First-principles data

When a Ga atom (bonded to 5 O; 3.64 Å from the defect) at interstitial H (charge +1; as a hydroxyl; nearest metals Ga at 2.3 Å, Ga at 2.5 Å, In at 3.2 Å, Ga at 3.4 Å and In at 3.5 Å) in amorphous InGaZnO4 quenched at 270 K/ps is calculated with LAK on r2SCAN geometries (remark: such values missed their lab check; a learned potential made the glass; includes a lasting rearrangement of the glass), the C_Q(⁷¹Ga) is 9.4 MHz.